Calculated properties

Crystal; Symmetry; Functional; Result
low-temperature tetragonal NiLa2O4; -; r²SCAN+U; "electron mass (in the ab plane) 0.73 m_e; electron mass (along c) 1.3 m_e"
monoclinic CdCa2Cl6; C2/m; r²SCAN+rVV10; "electron mass (along b) 0.44 m_e; electron mass (at 2° from [101]) 0.60 m_e; electron mass (at 24° from [10−1]) 0.66 m_e"
monoclinic CdH2Cl2; C2/m; r²SCAN+rVV10; "electron mass (along a) 0.47 m_e; electron mass (along b) 0.48 m_e; electron mass (along c) 1.6 m_e"
triclinic C17H11BrN2; P-1; r²SCAN+rVV10; "electron mass (at 23° from [101]) 1.5 m_e; electron mass (at 10° from [1−1−1]) 4.3 m_e; electron mass (at 16° from [01−1]) 9.1 m_e"
orthorhombic Mg8B5N10I; Imma; r2SCAN; "electron mass (along b) 0.38 m_e; electron mass (along c) 0.39 m_e; electron mass (along a) 0.47 m_e"
rhombohedral Y3TlO6; R-3; r2SCAN; "electron mass (in the ab plane) 0.52 m_e; electron mass (along c) 0.84 m_e"
tetragonal AgNaO; I4/mmm; r2SCAN; "electron mass (in the ab plane) 0.48 m_e; electron mass (along c) 1.4 m_e"
monoclinic NHS2O4F2; P2_1; r²SCAN+rVV10; "electron mass (at 2° from [10−1]) 0.69 m_e; electron mass (at 13° from [101]) 0.71 m_e; electron mass (along b) 0.74 m_e"
rhombohedral CoGdSr3O6; R-3c; r²SCAN+U; "electron mass (in the ab plane) 8.4 m_e; electron mass (along c) 6.1 m_e"
monoclinic Sn2OF2; P2_1/m; r²SCAN+rVV10; "electron mass (along b) 0.52 m_e; electron mass (normal to the bc plane) 0.62 m_e; electron mass (along c) 1.4 m_e"
orthorhombic VNiZnO4; C222_1; r²SCAN+U; electron mass (along a) 49 m_e
monoclinic CaMo3B4O12; C2; r²SCAN+U; "electron mass (along b) 4.7 m_e; electron mass (along a) 5.2 m_e"
monoclinic Sb3SBr7; Cm; r²SCAN+rVV10; "electron mass (along b) 0.34 m_e; electron mass (at 6° from the normal to the ab plane) 0.37 m_e; electron mass (at 6° from a) 1.3 m_e"
orthorhombic CdKICl2; Cmcm; r²SCAN+rVV10; "electron mass (along a) 0.34 m_e; electron mass (along c) 0.38 m_e; electron mass (along b) 0.64 m_e"
monoclinic PuTl5Te4; C2/m; r²SCAN+rVV10; "electron mass (at 22° from [10−1]) 0.26 m_e; electron mass (along b) 0.29 m_e; electron mass (at 18° from [101]) 1.9 m_e"
tetragonal Ag5AsO4Se; P4/nmm; r2SCAN; "electron mass (in the ab plane) 0.23 m_e; electron mass (along c) 0.25 m_e"
beta-UNa2O4; Pbca; r2SCAN; electron mass (along b) 45 m_e
tetragonal FeK2CsH6; I4/mmm; r2SCAN; electron mass (in the ab plane) 1.8 m_e
monoclinic ZrMgK2Se4; P2/m; r²SCAN+rVV10; "electron mass (along b) 0.25 m_e; electron mass (along [101]) 1.1 m_e; electron mass (at 8° from [10−1]) 12 m_e"
C10H10BrNS; P-1; r²SCAN+rVV10; electron mass (at 3° from a) 6.2 m_e
trigonal Ag5CaSbO6; P-31c; r2SCAN; "electron mass (in the ab plane) 0.49 m_e; electron mass (along c) 0.34 m_e"
monoclinic PdSrLiF6; C2; r2SCAN; "electron mass (at 12° from [101]) 6.4 m_e; electron mass (at 11° from [10−1]) 12 m_e; electron mass (along b) 26 m_e"
tetragonal TaTlRb2S4; I-4; r²SCAN+rVV10; "electron mass (in the ab plane) 0.93 m_e; electron mass (along c) 2.2 m_e"
orthorhombic Hg2Rb3Br7; Cmmm; r²SCAN+rVV10; "electron mass (along a) 0.23 m_e; electron mass (along c) 0.29 m_e; electron mass (along b) 0.38 m_e"
CsK2Yb(PO4)2; P-3m1; r2SCAN; electron mass (in the ab plane) 19 m_e
tetragonal AuCsSe2; P4/mbm; r²SCAN+rVV10; "electron mass (in the ab plane) 1.8 m_e; electron mass (along c) 0.26 m_e"
triclinic RuTlH2Cl8; P-1; r²SCAN+rVV10; "electron mass (at 21° from [1−10]) 8.3 m_e; electron mass (at 19° from [110]) 14 m_e"
tetragonal MgKH2F; P4/mmm; r2SCAN; "electron mass (in the ab plane) 0.38 m_e; electron mass (along c) 0.72 m_e"
orthorhombic CuLaBaTeSe2; Cmcm; r²SCAN+rVV10; "electron mass (along a) 0.38 m_e; electron mass (along c) 0.90 m_e; electron mass (along b) 1.2 m_e"
HgInVCl6; C2; r²SCAN+U+rVV10; "electron mass (along b) 7.5 m_e; electron mass (at 6° from the normal to the bc plane) 19 m_e"
tetragonal Ga2MgSiAs4; I-42m; r2SCAN; "electron mass (in the ab plane) 0.12 m_e; electron mass (along c) 0.15 m_e"
tetragonal GaAgCl4; P-42c; r²SCAN+rVV10; "electron mass (in the ab plane) 0.48 m_e; electron mass (along c) 0.46 m_e"